When Zr12Co6In (No. 204) is calculated with r2SCAN, the E_form is -0.2 eV atom⁻¹.
We ran r2SCAN+rVV10 on C7H2AgI3O2 (No. 14) and found that its conduction-band effective mass is 0.86 m_e.
When BaSr2Zn (No. 139) is calculated with r2SCAN, the atomic volume is 44 Å³ per atom.
When Bi2FeGaO6 (No. 1) is calculated with r2SCAN, the antiferromagnetic-to-paramagnetic transition temperature is 136 K, the molecular-field ordering temperature is 409 K, the Weiss temperature is -419 K, the magnon bandwidth W is 44 meV, the maximum magnon velocity is 24 km/s and the velocity of the slowest spin waves is 6.5 km/s.